DFT results

We ran HSE06 on an O vacancy (charge +1; the missing O was bonded to 2 In and 1 Ga; nearest metals Ga at 1.7 Å, In at 2.1 Å, In at 2.4 Å, Ga at 3.4 Å and Zn at 3.5 Å) in a-In–Ga–Zn–O with cation ratio In:Ga:Zn = 3:1:2 (remark: not checked against measurements; a learned potential made the glass) and found that its relative energy referenced to the average of the two adjacent charge states (if positive, not stable at any Fermi level) is 0.86 eV.
When Ta substituting for Al at the Σ5 (310)[001] symmetric tilt grain boundary in RuAl with the CsCl structure (on the most open Al site of the GB, 1 solute/0.84 nm²) is calculated with r2SCAN (remark: not checked against measurements), the bulk-to-segregation-site energy difference for the solute, substitutional in bulk RuAl as reference (negative = exothermic segregation) is 0.74 eV.
When molybdenum as a solute on the (100) face of Cu [Fm-3m, no. 225] (unreconstructed vicinal (9 -1 1) surface, steps along [011], terrace width 11.4 Å, one Mo per 7.6 Å of step length, Mo adatom attached to the step) is calculated with PBEsol, the atomic magnetic moment of molybdenum is 2.8 μ_B.
When the gas-phase dissociative ionization e⁻ + Se(tBu)Cl → SeCl⁺ + tBu + 2 e⁻ is calculated with CCSD(T)//ωB97X-D3(BJ) (remark: not checked against measurements), the thermochemical threshold at 0 K is 11.95 eV.
When Al/Co-terminated CoAl(110) with adsorbed CCC is calculated with rev-vdW-DF2 (remark: the program warned about an electronic state), the net Bader charge of the adsorbate is -1.82 e, the work-function difference between the surface with and without the adsorbate, one adsorbate per 0.91 nm² is 0.11 eV and the ω$_{max}$ of the adsorbate (harmonic) is 1463 cm⁻¹.
When N$_{\mathrm{i}}$ in quartz (SiO$_{2}$) [P3$_{2}$21, no. 154] (total magnetic moment 1 μB for q = -2 and 0 μB for q = -3, metastable configuration at q = -2) is calculated with DD-r2SCAN (remark: one charge is never the lowest (negative U); an unsure charge correction), the ΔQ (-2/-3) is 9.18 amu^½ Å and the maximum displacement of any atom between the q = -2 and q = -3 geometries is 0.72 Å.
We ran rev-vdW-DF2 on I-doped stepped Rh(211) (one dopant atom on the Rh site 0.7 Å below the surface) (optimized geometry has I off its nominal site) (remark: metastable, as the impurity lies lower away from the site) and found that its height of the iodine atom over the uppermost atoms of the pristine surface is 1.23 Å, its distance of I from the ideal lattice position is 1.98 Å, its shortest d(I–Rh) is 2.61 Å, its q$_{Bader}$(I) is -0.06 e and its largest shift in a host atom's position is 0.05 Å.
We ran LAK ΔSCF on r2SCAN geometries on an O atom (neighbours Zn at 1.93 Å (which has 3 O), Zn at 2.02 Å (4 O), In at 2.10 Å (5 O), In at 2.25 Å (6 O); 2.25 Å from the defect) at an O vacancy (charge +2; the missing O was bonded to 1 In and 3 Zn; nearest metals Zn at 1.9 Å, Zn at 2.1 Å, In at 2.6 Å, Zn at 2.9 Å and Ga at 3.3 Å) in amorphous InGaZnO4 (cooled at 270 K/ps) (remark: not checked against measurements; a learned potential made the glass; includes a lasting rearrangement of the glass; without the cell's charged background, about 0.2 eV higher per unit of positive charge) and found that its O 1s core-level shift (CLS) from the mean O binding energy in the pristine film is 0.39 eV.
When interstitial F at the Σ3 (112)[1-10] symmetric tilt grain boundary in fluorite CoSi2 (solute coverage 2.89 atoms/nm²) is calculated with r2SCAN, the minimum F-Si distance is 1.75 Å, the Bader charge on the fluorine solute is -0.95 e and the normal expansion relative to the clean grain boundary is 0.01 Å.
We ran PBEsol ΔSCF on HSE06 geometries on an O atom (bonded to 1 Si at 1.64 Å and 2 Al at 1.75 to 1.94 Å; 1.3 Å into the amorphous Al2SiO5 from the interface at the N face (000-1) of GaN) in a stack of Al$_{2}$SiO$_{5}$/GaN(0001) (remark: atoms' shifts narrowly missed their lab check; one small model of the interface) and found that its O 1s CLS vs. mean BE inside a-Al$_{2}$SiO$_{5}$ is 0.12 eV, its initial-state contribution to the O 1s core-level shift relative to the mean line inside the amorphous Al$_{2}$SiO$_{5}$ is 0.28 eV and its total minus initial-state O 1s core-level shift (both relative to the mean line inside the amorphous Al$_{2}$SiO$_{5}$) is -0.16 eV.
We ran PBEsol ΔSCF on HSE06 geometries on a Si atom (bonded to 3 Si at 2.31 to 2.40 Å; 0.0 Å from the defect's centre; 0.7 Å into the Si from the interface) at a Si dangling bond (backed by three Si, a centre of the Pb family) (charge -1; 0.7 Å into the Si from the interface) in a stack of SiO2 on Si(001) under 1.5% biaxial tension (remark: atoms' shifts narrowly missed their lab check; one small model of the interface; the frozen core made Si's shifts 12% too large in test molecules) and found that its ΔE$_{B}$(Si 2p) relative to the same atom in the defect-free system is -1.33 eV, its Si 2p chemical shift due to initial-state effects, relative to the same atom in the defect-free system is -1.09 eV and its contribution of final-state screening to the silicon 2p XPS shift compared with the same atom without the defect is -0.24 eV.
When the gas-phase reaction SiCl3(CH2CH2CH3) + Si(OH)3(Si(OH)3) → Si(OH)3(SiCl2(CH2CH2CH3)) + SiCl(OH)3 (second reactant: a molecular model of an oxygen vacancy, which is an Si-Si bond; surface modeled: silica) is calculated with transition-state theory with Eckart tunneling on PW6B95-D3(BJ)//ωB97X-D3(BJ) (remark: not checked against measurements; another of the model's groups binds in the highest saddle, which may lie too low), the common logarithm of the high-pressure limiting rate coefficient in cm³ molecule⁻¹ s⁻¹ at 100 °C is -44.3, the common logarithm of the high-pressure limiting rate coefficient in cm³ molecule⁻¹ s⁻¹ at 200 °C is -38.7, the common logarithm of the high-pressure limiting rate coefficient in cm³ molecule⁻¹ s⁻¹ at 300 °C is -35.0 and the common logarithm of the high-pressure limiting rate coefficient in cm³ molecule⁻¹ s⁻¹ at 400 °C is -32.4.
We ran ωB97M-V//ωB97X-D3(BJ) on gaseous Hf(tBu)(OMe)3 (name: (tert-butyl)trimethoxohafnium) and found that its energy change of the cation on relaxation from the neutral geometry is -0.82 eV.
We ran RPBE//rev-vdW-DF2 on a (111)-oriented surface of ZrSi$_{2}$ [Cmcm, no. 63] (outer planes as cut: Si/Si2/Si/Zr at depths of 0.0/0.8/1.6/1.7 Å, axes: 3.7 × 14.8 × 3.7 Å) (remark: not checked against measurements) and found that its workfunction is 4.69 eV. As measured, ZrSi2 (Cmcm) has a work function of 3.95 eV.
We ran HISS on a two-Hf-backed O dangling-bond trap near the amorphous HfO$_{2}$/single-layer MoS$_{2}$ interface (1.2 angstroms inside the HfO$_{2}$ (amorphous) from interface 1) (remark: one site in one model; shallow levels aren't counted) and found that its stable charge q (E$_{F}$ at the ML MoS$_{2}$ VBM) is 0.00 e and its stable charge state with the Fermi level at the conduction band minimum of monolayer MoS$_{2}$ is -1 e.
When the reaction CHC* → C2* + H* on Al/Ir-terminated IrAl(110) is calculated with harmonic transition-state theory on optB88-vdW//rev-vdW-DF2 (remark: the same calculation in rev-vdW-DF2 missed its lab check on barriers), the log10 of the forward rate constant in s⁻¹ at 200 °C is 2.7, the log10 of the forward rate constant in s⁻¹ at 300 °C is 4.6, the log10 of the forward rate constant in s⁻¹ at 400 °C is 5.9 and the lg(k$_{rev}$/s⁻¹) at 300 °C, site-normalised, unit coverages is 3.3.
We ran PBEsol on Co segregated to the Σ11 (113)[1-10] symmetric tilt GB in face-centred cubic Ir (solute coverage 1.17 atoms/nm²) (remark: the same calculation in r2SCAN missed its lab check) and found that its minimum segregation energy over all sites, relative to the most stable bulk Ir site (negative if bound) is -0.11 eV.
When the gas-phase dissociative electron attachment e⁻ + GaEt2Cl → GaEtCl⁻ + C2H5 is calculated with CCSD(T)//ωB97X-D3(BJ) (remark: not checked against measurements), the thermochemical threshold at 0 K is 1.11 eV.
We ran TASK on r2SCAN geometries on In-substituted Si$_{3}$Ge (P-4m2, 1.04% of Si atoms replaced, dopant density 3.8×10²⁰ cm⁻³) (ordered alloy, periodic array of neutral dopants, site beside 2 Si and 2 Ge, at the undoped r2SCAN lattice, site symmetry mm2, no spin-orbit coupling) (remark: not checked against measurements; another form is close in energy, and other methods may prefer it) and found that its Fermi energy below the valence band edge for jellium doping of the pure host to the same hole density is 0.209 eV.
We ran unimolecular rate theory on ωB97M(2)//PBE0-D3(BJ) on gaseous CHCCHCCCHCHO (10 Pa in N$_{2}$ diluent (100 Pa)) (remark: the same calculation in ωB97M-V missed its lab check on main-group rates; faster routes may be missing) and found that its log10(k$_{max}$ / s⁻¹) for total one-step unimolecular decomposition at 100 °C, with k$_{max}$ an upper bound is -25.4, its log10(k$_{max}$ / s⁻¹) for total one-step unimolecular decomposition at 200 °C, with k$_{max}$ an upper bound is -16.4, its log10(k$_{max}$ / s⁻¹) for total one-step unimolecular decomposition at 300 °C, with k$_{max}$ an upper bound is -10.3, its log10(k$_{max}$ / s⁻¹) for total one-step unimolecular decomposition at 400 °C, with k$_{max}$ an upper bound is -5.9 and its temperature for an upper-limit total one-step unimolecular decomposition rate of 0.01 s⁻¹ is 525 °C.
When the etch step (*Si)3Si• + CF4(g) → (*Si)3SiF + CF3(g) (the dangling bond taking F from CF4) on Si(111) capped by a monolayer of F, one on each topmost Si (1.15 nm² surface cell) is calculated with r2SCAN+rVV10, the r(Si-F) at the TS, bond formed is 1.94 Å, the r(F-C) at the TS, bond broken is 1.73 Å and the lower bound on the imaginary frequency of the transition state is 627 cm⁻¹.
When a surface O atom (bonded to 3 Hf; 2.0 Å below the surface's top heavy atom; one of 3 alike) of hydroxylated monoclinic HfO2(-111), with 2.3 terminal OH and 2.3 bridging OH per nm² is calculated with HSE06 ΔSCF on r2SCAN+rVV10 geometries (remark: its lab check passed, but had no case like this), the E$_{B}$(O 1s) (E$_{vac}$ = 0, calibrated to one experimental line) is 534.74 eV and the ΔE$_{B}$(O 1s) relative to the substrate line is -0.45 eV.
We ran ωB97M-V/SMD//B3LYP-D4 on the second transition state in the aqueous cleavage of the Si-O bond of Si(OH)2-O in the ring Si(OH)2O(Si(OH)2O) (a cluster model of strained SiO2) by HF2⁻ (3 further explicit waters, etchant at 1 mol/L, associative path; at this point: Si-O breaks and H transfer) and found that its Si(central)–O(leaving) Wiberg index is 0.25, its intrinsic atomic orbital partial charge on the central silicon atom is 1.95 e and its IAO partial charge of the leaving oxygen atom is -0.99 e.
We ran r2SCAN + Landauer transport on H at the asymmetric 104° grain boundary (2 -3 5)/(-1 0 -1) in MnP-type NiSi (lowest arrangement found, 3.16 solute atoms per nm²) (remark: this method missed its lab check on pure metals' clean boundaries; the solute changed the boundary's structure; may depend on the cell's size; may not be converged) and found that its solute-induced increase in specific grain boundary resistance is -0.201 fΩ m², its areal resistance is 1.74 fΩ m², its average electron reflection coefficient, incident from the (2 -3 5) grain is 49.1 %, its average electron reflection coefficient, incident from the (-1 0 -1) grain is 52.9 % and its area-normalised Landauer conductance, G/A is 0.2938 ×10¹⁵ S/m².
When the reaction Cl* + H* → HCl(g) (recombinative desorption) at the two atoms of one dimer (Si-Cl and Ge-H) on otherwise H-terminated Si$_{0.75}$Ge$_{0.25}$(001)-(2×1), coherently strained to Si (−1.0% strain) (2.36 nm² surface cell) is calculated with r2SCAN+rVV10 (remark: this method missed its lab check on barriers; no saddle was found; one random arrangement of the alloy), the activation energy barrier (E$_{a}$) is 2.66 eV.
When interstitial Mg in rutile TiO2 [P42/mnm] is calculated with DD-RSH-CAM (remark: a lower state may be missing; a further charge may be stable; this method missed its lab check), the most positive stable charge state is 2 e and the lowest stable charge state is 0.00 e.
When Sn$_{\mathrm{Si}}$ in sinoite (Si$_{2}$N$_{2}$O) (charge 0, atom: O with 1 Si at 1.62 Å and 1 Sn at 1.92 Å, 1.9 Å from the defect) is calculated with r2SCAN ΔSCF (remark: such values missed their lab check), the O 1s core-level shift (CLS) referenced to the ideal bulk crystal is -0.56 eV, the initial-state term of ΔE$_{B}$(O 1s) (defective minus perfect crystal) is -0.05 eV and the final-state contribution to the O 1s core-level shift relative to the perfect crystal is -0.51 eV.
When the Si-Si bond-breaking attack of H$_{2}$F$_{3}$⁻(aq) on the SiH$_{2}$(SiH$_{3}$)-SiH$_{3}$ cluster model of silicon (3 additional explicit H₂O, etchant at 1 mol L⁻¹, associative reaction path) is calculated with DLPNO-CCSD(T)/CBS//B3LYP-D4 plus ωB97M-V/SMD solvation (remark: this method missed its lab check), the Gibbs free energy of the reactant complex relative to the separated reactants at 25 °C is 32.9 kJ/mol, the Gibbs activation energy ΔG‡ of TS1 measured from the separate reactants (2 H transfers with formation of the Si-F bond, 25 °C) is 86.2 kJ/mol, the G(adduct intermediate) − G(separated reactants) at 25 °C is 78.4 kJ/mol, the free energy of the second transition state (Si–Si bond breaking, 2 hydrogen transfers) with respect to the isolated reactants at 25 °C is 117.5 kJ/mol and the Gibbs free energy change from the separated reactants to the product complex at 25 °C is -49.1 kJ/mol.
We ran r2SCAN on wurtzite GaN alloyed with Nd at 4.17% of the cation sites (cell and ions relaxed to zero stress, single Ga$_{46}$Nd$_{2}$N$_{48}$ SQS cell) (remark: not checked against measurements) and found that its a lattice parameter is 3.215 Å and its c-axis lattice parameter is 5.223 Å.
We ran RPBE on Ta at the Σ19 (116)[1-10] symmetric tilt grain boundary in bcc Mo (1.63 solute atoms per nm²) (remark: the same calculation in r2SCAN missed its lab check) and found that its minimum segregation energy over all sites, relative to the most stable bulk Mo site (negative if bound) is -0.20 eV.
We ran rev-vdW-DF2//r2SCAN+rVV10 on a neutral Te atom on P's site in clean InP(001) with the (2×4) mixed-dimer reconstruction (2.77 nm² surface cell) (remark: r2SCAN+rVV10 missed its lab check) and found that its segregation energy from the seventh atomic layer to the top atomic layer (negative if favourable) is -1.01 eV, its segregation energy from the seventh atomic layer to the third atomic layer (negative if favourable) is -0.56 eV and its segregation energy from the seventh atomic layer to the fifth atomic layer (negative if favourable) is -0.16 eV.
When a Ru atom (bonded to 8 C) of intact adsorbed RuCpEt(CO)2 on Ru(0001) slab with an ordered (2×2) overlayer of O adatoms in threefold hcp positions (¼ monolayer) (adsorbed at a surface density of 0.99 × 10¹⁴ per cm²) is calculated with RPBE ΔSCF on r2SCAN+rVV10 geometries (remark: its lab check passed, but had no case like this; at best metastable, as a reacted form is lower; less sure for a transition metal in a compound), the Ru 3d5/2 core-level binding energy relative to E$_{F}$ (calibrated against one experimental peak) is 280.64 eV and the ΔE$_{B}$(Ru 3d5/2) relative to the substrate line is 0.65 eV.